Calculated properties

## ordered Ba0.5Sr0.5HfO3 in P4/mmm, +0.8% biaxial strain in the (001) plane
GGA-PBE results
lattice constant a: 4.199 Å
c-axis length: 8.300 Å
crystal density: 7.692 g/cm^3
average nearest-neighbor distance ⟨dNN⟩: 2.254 Å
shortest Hf–neighbor distance in the first coordination shell: 2.050 Å
largest Hf–ligand distance in the first coordination shell: 2.100 Å

## RuCo2Ni2Si10 in R-3m, -1% biaxial strain in the (0001) plane
GGA-PBE results
lattice constant a: 3.764 Å
c-axis length: 48.56 Å
crystal density: 5.160 g/cm^3
average nearest-neighbor distance ⟨dNN⟩: 2.304 Å
shortest Ni–neighbor distance in the first coordination shell: 2.302 Å
largest Ni–ligand distance in the first coordination shell: 2.412 Å

## LiAg2 in P2/m, +1.5% uniaxial strain along [010]
DFT-LDA results
lattice constant a: 4.635 Å
length of lattice vector b: 2.900 Å
c-axis length: 6.795 Å
crystal density: 8.219 g/cm^3
average nearest-neighbor distance ⟨dNN⟩: 2.654 Å
shortest Li–neighbor distance in the first coordination shell: 2.626 Å

## Bi3TiAl2O9 in P4/mmm, at 8 GPa
GGA-PBEsol results
lattice constant a: 3.778 Å
c-axis length: 11.29 Å
crystal density: 8.995 g/cm^3
average nearest-neighbor distance ⟨dNN⟩: 2.015 Å
shortest Al–neighbor distance in the first coordination shell: 1.841 Å
largest Al–ligand distance in the first coordination shell: 1.890 Å

## ordered Cd0.5Zn0.5O in P3m1, +0.75% biaxial strain in the (0001) plane
GGA-PBEsol results
lattice constant a: 3.408 Å
c-axis length: 16.76 Å
crystal density: 6.200 g/cm^3
average nearest-neighbor distance ⟨dNN⟩: 2.036 Å
shortest Zn–neighbor distance in the first coordination shell: 1.943 Å
largest Zn–ligand distance in the first coordination shell: 2.042 Å

## ordered Sn0.75Si0.25Se2 in P-3m1, -2.25% biaxial strain in the (0001) plane
PBE+D3(BJ) results
lattice constant a: 3.658 Å
c-axis length: 24.52 Å
crystal density: 5.936 g/cm^3
average nearest-neighbor distance ⟨dNN⟩: 2.642 Å
shortest Se–neighbor distance in the first coordination shell: 2.531 Å
largest Se–ligand distance in the first coordination shell: 2.680 Å

## Ge2SbAlTe5 in P3m1, P3m1 order with 40% unlike pairs
rev-vdW-DF2 results
lattice constant a: 4.164 Å
c-axis length: 17.25 Å
crystal density: 5.977 g/cm^3
average nearest-neighbor distance ⟨dNN⟩: 2.892 Å

## CoCu in Pmm2
GGA-PBEsol results
lattice constant a: 2.465 Å
length of lattice vector b: 3.543 Å
c-axis length: 7.453 Å
crystal density: 9.373 g/cm^3
average nearest-neighbor distance ⟨dNN⟩: 2.444 Å